{"compound": "AgCuIn2SeS3", "space_group": "P1", "method": "rev-vdW-DF2", "remark": "doubtful: it includes the strain energy of another functional's geometry", "heat of formation [eV atom⁻¹]": -0.49}
{"compound": "BiZrY", "space_group": "I4/mmm", "system": "lattice parameters set to ScZrBi values", "method": "r²SCAN", "minimum optical phonon frequency ω_min at the Γ point (imaginary modes negative) [1/cm]": 66.91}
{"compound": "LiCsGeF6", "space_group": "P312", "system": "(0001) biaxial strain, ε∥ = +3%, ε⊥ = 0", "method": "r²SCAN+rVV10", "ΔE vs. the undeformed cell [meV atom⁻¹]": 5.851, "avg. in-plane stress (+ = tension) [GPa]": 1.778}
{"compound": "SnAlMn", "space_group": "Pnma", "method": "HSEsol", "theoretical bandgap [eV]": 1.80}
{"compound": "RbO2Cl", "space_group": "Cmcm", "method": "PBEsol", "remark": "without LO-TO splitting", "ω_max(Γ) [1/cm]": 823}
{"compound": "BaCuGe", "space_group": "P63/mmc", "method": "LDA", "V/N [Å³/atom]": 24.3}
{"compound": "Ga3Al2N4Sb", "space_group": "R3m", "method": "LDA", "remark": "doubtful", "DOS near EF (about ±0.2 eV) [states/eV per atom]": 0.137}
{"compound": "Sn3Pb3Se2Te4", "space_group": "C2/m", "method": "PBEsol", "VRH shear modulus G [GPa]": 27.92, "Hill-averaged Young's modulus [GPa]": 70.00, "isotropic Poisson ratio (VRH)": 0.254, "longitudinal sound speed in the polycrystalline material [km/s]": 3.370, "polycrystalline transverse sound velocity [km/s]": 1.936, "Debye temperature from elastic wave velocities [K]": 204.7}
{"compound": "C54 TiSi2", "space_group": "Fddd", "system": "(001) in-plane biaxial strain of -3.6%", "method": "r²SCAN", "DOS near EF (about ±0.2 eV) [states/eV per atom]": 0.341, "ΔE vs. the undeformed cell [meV atom⁻¹]": 44.02, "avg. in-plane stress (+ = tension) [GPa]": -15.43}
{"compound": "PbBe2SiP4", "space_group": "I-4", "method": "PBEsol", "remark": "without LO-TO splitting", "ω_max(Γ) [1/cm]": 626}
{"compound": "Mg5CaP4", "space_group": "P-3m1", "system": "(0001) in-plane biaxial strain of +1.6%", "method": "PBEsol+D3", "ΔE vs. the undeformed cell [meV atom⁻¹]": 4.877, "avg. in-plane stress (+ = tension) [GPa]": 2.255}
{"compound": "CuBaP", "space_group": "P-6m2", "method": "PBEsol", "elastic constant C44 [GPa]": 35.84, "isotropic Poisson ratio (VRH)": 0.246, "longitudinal sound speed in the polycrystalline material [km/s]": 4.586, "polycrystalline transverse sound velocity [km/s]": 2.662, "Debye temperature from elastic wave velocities [K]": 312.3}
{"compound": "YC2", "space_group": "P6/mmm", "method": "MACE-MPA-0 (machine-learned potential)", "minimum optical phonon frequency ω_min at the Γ point (imaginary modes negative) [1/cm]": -374.6}
{"compound": "Al4NAs2Sb", "space_group": "I-4", "method": "PBEsol", "heat of formation [eV atom⁻¹]": -0.42}
{"compound": "SrAgBi", "space_group": "I41md", "system": "at 1 GPa", "method": "r²SCAN", "minimum optical phonon frequency ω_min at the Γ point (imaginary modes negative) [1/cm]": 25.73}
{"compound": "Ca6ZrSe8", "space_group": "Fm-3m", "system": "-2.25% biaxial strain in the (001) plane", "method": "r²SCAN", "minimum optical phonon frequency ω_min at the Γ point (imaginary modes negative) [1/cm]": 74.90}